Computed values

titanium dioxide(B) [#12], C_O, site 4i at 0.26 0 0.15; DD-RSH-CAM (remark: further charges may be stable); (4+/2-) defect level above the top of the valence band: 3.71 eV; (4+/2-) defect level below the bottom of the conduction band: 1.77 eV
NbCoO4 [#12], V_O, site 4i at 0.26 0 0.64, in equilibrium with the phases into which the crystal would decompose; r²SCAN with HSE06 band edges (remark: further charges may be stable); defect formation enthalpy with the Fermi energy at midgap: 2.38 eV